Computed values

## lead(II) selenide, thin film exposing the (001) face, ca. 9 Å thick, outermost lead exchanged for magnesium
GGA-PBEsol results
valence band maximum below the vacuum level: 5.04 eV

## T2-MgAl2C2 (P-3m1), (10-11) surface, 10.5 Å film
r²SCAN results
valence band maximum below the vacuum level: 3.66 eV

## CdZnS2, thin film exposing the (11-20) face, around 8 Å in thickness, indices relative to the ordered structure's axes
HSE06@PBE results
valence band maximum below the vacuum level: 6.87 eV

## 4H-silicon carbide, (10-10) face, 10.7-Å-thick slab passivated with hydrogen
PBE+D3(BJ) results
CBM depth below vacuum: 2.43 eV

## rhombohedral BaCaF4 (R-3m), (11-20) face, 6.3 Å thick film
HSE06@PBE results
calculated band gap: 7.23 eV

## rhombohedral LGSe (R3m), (11-20) face, 8.1 Å thick film
r²SCAN+D3(BJ) results
valence band maximum below the vacuum level: 6.04 eV

## monoclinic Ru2GeSi (P21)
PET-MAD-S 1.6+D3(BJ) (machine-learned potential) results
shear modulus (VRH average): 72.61 GPa
E_VRH: 188.8 GPa
ν (Hill average): 0.300
longitudinal sound velocity vl (polycrystalline): 5.222 km s⁻¹
polycrystalline transverse sound velocity: 2.791 km s⁻¹
θD^el: 389.9 K

## Ru9Hg3BC2 (P-3m1)
RPBE results
total magnetic moment per atom: 0.23 μB/atom

## cubic Li2PdIn (F-43m), point defect Ga(In), 1/8 substitution
GGA-PBEsol results
ΔE_sub: -0.14 eV

## CdI2-type magnesium bromide, point defect Te(Br), (0001)-oriented, in-plane biaxial strain of -0.5%, 1 of 18 sites doped
PBE+D3(BJ) results
ΔE_sub: 3.37 eV

## LuNbO4 (I41/amd), (110) surface, 7.6 Å film
HSE06@PBE results
CBM depth below vacuum: 3.08 eV

## rhombohedral InAlPAs (R3m), (11-20) face, 4.1 Å thick film
LDA results
valence band maximum below the vacuum level: 5.71 eV

## cubic lithium metal (Fm-3m)
GGA-PBE results
electronic density of states near the Fermi level (within about 0.4 eV): 0.494 states/eV per atom

## orthorhombic osmium (Cmcm)
GGA-PBE results
a-axis lattice constant: 2.755 Å
unit-cell edge length b: 4.772 Å
c-axis lattice parameter: 4.343 Å
crystal density: 22.13 g/cc
mean nearest-neighbour distance: 2.691 Å
mean Os–neighbor distance (12 nearest neighbors): 2.723 Å
measured: Os (hcp, P63/mmc): density = 22.5 g/cm³ (293 K)

## rhombohedral Ti5C2N3 (R-3m), point defect B(C), 25% B substitution
GGA-PBE results
electronic density of states near the Fermi level (within about 0.4 eV): 0.348 states/eV per atom

## trigonal Zr3CN2 (P-3m1)
PET-OMAD-S (machine-learned potential) results
remark: without LO-TO splitting
highest phonon wavenumber at q = 0 (without LO–TO splitting): 595 cm^-1

## stannite Cu2HgSnSe4 (I-42m), Mn substituting for Cu, 25% Mn
LDA results
remark: doubtful: the moment doesn't fit the electron count, so bands are partly filled on this k-mesh
calculated occupied-unoccupied gap: 0.000 eV

## rock-salt tin(II) telluride (Fm-3m)
r²SCAN results
a-axis lattice constant: 6.376 Å
measured: a = 6.315 Å (B1)

## orthorhombic WMo3S8 (Pmm2), neutral point defect V(S) (site 3 of 4), 24-atom supercell
PBE+D3(BJ) results
average displacement of first-nearest-neighbor atoms away from the defect site: -0.031 Å
maximum change in position of a host atom: 0.041 Å

## monoclinic Nb2AsP (Pc), (010) face, 14.5 Å thick film
GGA-PBE results
mean nearest-neighbour distance: 2.532 Å
extent of the slab's atomic coordinates along the surface normal: 13.63 Å
shortest interatomic distance d_min: 2.399 Å

## LaB12 (Fm-3m), (001) surface, 3.8 Å film
PBE+D3 results
work function φ: 5.04 eV

## NbS2 (P63/mmc), sheet, 4 layers
LDA+SOC results
electronic density of states near the Fermi level (within about 0.2 eV): 0.844 states/eV per atom

## hexagonal HfZr (P-6m2), (11-20) face, 9.5 Å thick film
GGA-PBE results
work function φ: 2.60 eV

## trigonal GaAlB2N4 (P3m1), point defect C(N) (next to 1 B), 1/16 substitution
GGA-PBE results
remark: doubtful: it includes the strain energy of another functional's geometry
ΔE_sub: 3.24 eV